{"formula": "monoclinic GaAc₂LaN₃", "sg": "P2₁, No. 4", "xc": "PBEsol", "net magnetic moment μ [μB per atom]": 0.00}
{"formula": "ErHfN2", "sg": "R-3m", "xc": "r2SCAN", "remark": "4f moments left out", "net magnetic moment μ [μB per atom]": 0.00}
{"formula": "Mn3Fe3Si2", "sg": "R3m", "xc": "r2SCAN", "remark": "the magnetic order is undecided", "net magnetic moment μ [μB per atom]": 0.00}
{"formula": "orthorhombic lanthanum copper oxide", "xc": "r2SCAN+U+rVV10", "net magnetic moment μ [μB per atom]": 0.00}
{"formula": "rhombohedral Nb₂₀Cs₄S₄₁", "sg": "R3m, No. 160", "xc": "r2SCAN+rVV10", "remark": "the magnetic order is undecided", "net magnetic moment μ [μB per atom]": 0.00}
{"formula": "Zr3CN2", "sg": "P-3m1", "xc": "r2SCAN", "net magnetic moment μ [μB per atom]": 0.00}
{"formula": "tetragonal Bi₂InBa₂F", "sg": "P4₂/mcm, No. 132", "xc": "r2SCAN+rVV10", "net magnetic moment μ [μB per atom]": 0.00}
{"formula": "triclinic GaCs₂BTe₅", "sg": "P-1, No. 2", "xc": "r2SCAN+rVV10", "net magnetic moment μ [μB per atom]": 0.00}
{"formula": "Ba2(BO3)I", "sg": "P-3m1", "xc": "r2SCAN+rVV10", "net magnetic moment μ [μB per atom]": 0.00}
{"formula": "vimsite (calcium metaborate dihydrate)", "xc": "r2SCAN", "net magnetic moment μ [μB per atom]": 0.00}
{"formula": "orthorhombic PdSr₃O₄", "sg": "Pmm2, No. 25", "xc": "r2SCAN", "net magnetic moment μ [μB per atom]": 0.00}
{"formula": "hexagonal Hf₃C₂Te", "sg": "P6₃/mmc, No. 194", "xc": "r2SCAN", "net magnetic moment μ [μB per atom]": 0.00}
{"formula": "rhombohedral Al₂MnAs₃", "sg": "R3m, No. 160", "xc": "r2SCAN", "net magnetic moment μ [μB per atom]": 0.67}
{"formula": "Hg", "sg": "P4/mmm", "xc": "r2SCAN", "net magnetic moment μ [μB per atom]": 0.00}
{"formula": "monoclinic VTa₂C₃", "sg": "C2/m, No. 12", "xc": "r2SCAN", "net magnetic moment μ [μB per atom]": 0.00}
{"formula": "Gd7ZrTa8O32", "sg": "C2", "xc": "r2SCAN", "remark": "the magnetic order is undecided", "net magnetic moment μ [μB per atom]": 0.42}
{"formula": "cubic AlNiNb", "sg": "F-43m, No. 216", "xc": "r2SCAN", "net magnetic moment μ [μB per atom]": 0.00}
{"formula": "cubic InCsF₃", "sg": "Fm-3m, No. 225", "xc": "r2SCAN", "net magnetic moment μ [μB per atom]": 0.00}
{"formula": "cubic AlCa₃", "sg": "Pm-3m, No. 221", "xc": "r2SCAN", "net magnetic moment μ [μB per atom]": 0.20}
{"formula": "monoclinic PtZn₂O₄", "sg": "P2/c, No. 13", "xc": "r2SCAN", "net magnetic moment μ [μB per atom]": 0.00}
{"formula": "Co4IrPt4", "sg": "C2/m", "xc": "r2SCAN", "net magnetic moment μ [μB per atom]": 1.13}
{"formula": "Ba2Cu", "sg": "P63/mmc", "xc": "r2SCAN+rVV10", "net magnetic moment μ [μB per atom]": 0.16}
{"formula": "CrVO4-type gallium orthophosphate", "xc": "HSE06", "net magnetic moment μ [μB per atom]": 0.00}
{"formula": "rhombohedral Th₂SrNa₂N₄", "sg": "R-3m, No. 166", "xc": "r2SCAN+rVV10", "net magnetic moment μ [μB per atom]": 0.00}
{"formula": "trigonal Ba₄Rb₂O₅", "sg": "P-3m1, No. 164", "xc": "r2SCAN+rVV10", "net magnetic moment μ [μB per atom]": 0.00}
{"formula": "CuAu-ordered GaInP₂", "sg": "P-4m2, No. 115", "xc": "r2SCAN+rVV10", "net magnetic moment μ [μB per atom]": 0.00}
{"formula": "Li3LaAs2", "sg": "P-3m1", "xc": "r2SCAN", "net magnetic moment μ [μB per atom]": 0.00}
{"formula": "orthorhombic AlCu₉", "sg": "Pbcm, No. 57", "xc": "r2SCAN", "net magnetic moment μ [μB per atom]": 0.00}
{"formula": "Hf4Zr4TlSi8Sb4Te4", "sg": "Cmmm", "xc": "r2SCAN+rVV10", "net magnetic moment μ [μB per atom]": 0.00}
{"formula": "orthorhombic W₃Ti₂N₅", "sg": "Amm2, No. 38", "xc": "r2SCAN", "net magnetic moment μ [μB per atom]": 0.00}
{"formula": "TlCl", "sg": "Pm-3m", "xc": "r2SCAN+rVV10", "net magnetic moment μ [μB per atom]": 0.00}
{"formula": "monoclinic La₆N₅F", "sg": "C2/c, No. 15", "xc": "r2SCAN", "net magnetic moment μ [μB per atom]": 0.00}